Calculated properties

With RPBE at r²SCAN's lattice, we obtain for a B–Li defect pair (B_Ga–Li_Ga) in wurtzite GaN (No. 186) (charge -2, C1 symmetry, local vibrational mode: the 2nd highest of 8 found about its light atoms) (remark: further local modes may be missing; may lie within the host's longitudinal optical band) a vibrational frequency in the harmonic approximation of 757 cm-1.
With PBEsol, we obtain for the band of the bend of OH bonded to Si (mixed with the Si-O stretch of OH bonded to Si; motion of the slab's own bonds; one mode per cell) at the reacting site before the step O-MoCl4* + H2S → O-MoCl3(SH)* + HCl (earlier: MoCl5 binds at O-H and loses Cl as HCl) on α-cristobalite SiO2(101) with 4.9 single silanols per nm² (1.6 nm² cell) (remark: such values missed their lab check in r2SCAN+rVV10) a vibrational frequency in the harmonic approximation of 981 cm-1.
With PBEsol, we obtain for the band of the symmetric C-H stretch of CH3 bonded to Si (3 modes per cell) at the reacting site after the step O-H* + SiMe3(NMe2) → O-SiMe3* + HNMe2 on Si(111) with a full monolayer of OH groups in on-top sites (1.2 nm² per periodic cell) (remark: an idealized termination; the product may have lower forms) a mean harmonic wavenumber weighted by IR intensity of 2938 cm-1.
Calculations on the band of the Ga-O stretch of OH bonded to Ga (mixed with the motion of the slab's own bonds; the higher in wavenumber of 2 such; one mode per cell) at the reacting site after the step O-H* + AlMe3 → O-AlMe2* + CH4 on amorphous InGaZnO4 surface with 6.9 OH groups per nm² (1.2 nm² per periodic cell) with r²SCAN+rVV10 (remark: such values missed their lab check in r2SCAN+rVV10; one small patch, and a learned potential made the glass; the product may have lower forms) yield a vibrational frequency in the harmonic approximation of 670 cm-1 and a harmonic wavenumber ν̃ of the deuterated analogue (D instead of H) of 678 cm-1.
Calculations on the band of the skeletal bend at C bonded to two C, Mo and N (mixed with the Mo-C stretch of C bonded to two C, Mo and N; the highest in wavenumber of 3 such; one mode per cell) at the reacting site after the step aniline → NHPh* + H* (aniline dissociates at a bond to H) on clean Mo(110) surface (1.1 nm² per periodic cell) with r²SCAN+rVV10 (remark: such values missed their lab check in r2SCAN+rVV10; the product may have lower forms) yield a vibrational frequency in the harmonic approximation of 629 cm-1.
Calculations on the band of the symmetric Hf-O stretch of O bonded to two Hf (one mode per cell) at the reacting site after the step HfCl3* → HfCl2* + Cl* (earlier: HfCl4 dissociates at its bond to Cl) on bare (-111) surface of monoclinic HfO2 (1.3 nm² per periodic cell) with PBEsol (remark: such values missed their lab check in r2SCAN+rVV10; the product may have lower forms) yield a vibrational frequency in the harmonic approximation of 489 cm-1.
With r²SCAN+rVV10, we obtain for the band of the rock of CH3 bonded to Si (the lower in wavenumber of 2 such; one mode per cell) at the reacting site after the step N-H* + SiMe2(NMe2)2 → N-SiMe2(NMe2)* + HNMe2 on β-Si3N4(0001) with 6.0 NH2/nm² and 6.0 NH/nm² (1.5 nm² per periodic cell) (remark: such values missed their lab check in r2SCAN+rVV10; the product may have lower forms) a vibrational frequency in the harmonic approximation of 750 cm-1 and a harmonic wavenumber ν̃ of the deuterated analogue (D instead of H) of 577 cm-1.
Calculations on the band of the Ru-C stretch of CH bonded to two C and Ru (one mode per cell) at the reacting site after the step RuCp2 → C10H9Ru* + H* (RuCp2 dissociates at a C-H bond of a ring) on clean Ru(0001) surface (1.0 nm² per periodic cell) with PBEsol (remark: such values missed their lab check in r2SCAN+rVV10; the product may have lower forms) yield a vibrational frequency in the harmonic approximation of 386 cm-1.